At the PBE+SOC level, ordered Ta<sub>0.75</sub>Nb<sub>0.25</sub>S<sub>2</sub> in C2/m, no. 12 shows a D(E) averaged from about 0.4 eV below to about 0.4 eV above E<sub>F</sub> of 0.456 states/eV per atom.
According to PET-MAD-S 1.6 (machine-learned potential), a (100) slab of silver copper oxide AgCuO in P4<sub>3</sub>22, no. 95 (t<sub>film</sub> = 13.2 Å) has a specific surface energy of 0.89 J m⁻².
At the PET-OMat-S (machine-learned potential) level, a (11-20) slab of NiAl<sub>2</sub> intermetallic in P-3m1, no. 164 (t<sub>film</sub> = 5.6 Å) shows a specific surface energy of 1.37 J m⁻².
At the DFT-r2SCAN level, the mercury gallium telluride HgGa<sub>2</sub>Te<sub>4</sub> in I-42m, no. 121 shows an elastic stiffness c44 of 17.93 GPa, a Voigt-Reuss-Hill Poisson ratio ν<sub>VRH</sub> of 0.282, a longitudinal sound speed in the polycrystalline material of 2.951 km/s, an aggregate shear-wave velocity V<sub>S</sub> of 1.625 km/s and a Debye characteristic temperature from elastic data of 169.2 K.